| compound | method | remark | rate per path of descending the step by exchange (25 °C) [s⁻¹] |
|---|---|---|---|
| lone Bi adatom at a square-microfaceted A step on Au(111) | transition-state theory on PBEsol with r2SCAN+rVV10's prefactor | the same calculation in r2SCAN+rVV10 missed its lab check on barriers; the prefactor is assumed, and may be tenfold off | 4.9e+10 |